First-principles data

LiCa2Ag3 (#164); r²SCAN; density of states within about 0.4 eV of the Fermi level: 0.457 states/eV per atom
Si3C2 (#160), substitutional boron impurity at the carbon site (BC) (site 4 of 4), B doping level: 6.25%; DFT-LDA; density of states within about 0.4 eV of the Fermi level: 0.168 states/eV per atom
lautite (CuAsS), neutral vacant sulfur site (VS), simulation box of 24 atoms; r²SCAN; density of states within about 0.4 eV of the Fermi level: 0.074 states/eV per atom
NbS2, 2D sheet; LDA (VWN) (remark: doubtful); density of states within about 0.4 eV of the Fermi level: 0.674 states/eV per atom
ZrTi2N3 (#139), substitutional hafnium impurity at the zirconium site (HfZr), sublattice concentration 1/5; SCAN; density of states within about 0.4 eV of the Fermi level: 0.384 states/eV per atom
hexagonal close-packed Ag, neutral oxygen in an interstitial position (O(i)), simulation box of 36 atoms; GGA-PBEsol (remark: doubtful); density of states within about 0.4 eV of the Fermi level: 0.295 states/eV per atom
GaBPAs (#160), neutral phosphorus self-interstitial (P(i)), simulation box of 28 atoms; DFT-LDA; density of states within about 0.4 eV of the Fermi level: 0.149 states/eV per atom
PdAu (R-3m); TPSS (remark: doubtful); density of states within about 0.4 eV of the Fermi level: 0.651 states/eV per atom
NiPt3Si4 (Pm), As substituting for Si (next to 1 Ni, 5 Pt and 2 Si), 25% As; r²SCAN+rVV10; density of states within about 0.4 eV of the Fermi level: 0.314 states/eV per atom
ordered Mg0.5Cd0.5HfRe2Fe2 (#1); r²SCAN; density of states within about 0.4 eV of the Fermi level: 0.704 states/eV per atom; spin polarisation near the Fermi level: 4.05 %; largest spin moment on one atom: 2.324 μB
Ag3O4 (P21/c); GGA-PBEsol (remark: doubtful); density of states within about 0.4 eV of the Fermi level: 0.410 states/eV per atom
Ti3CN2 (#65); rev-vdW-DF2; density of states within about 0.4 eV of the Fermi level: 0.353 states/eV per atom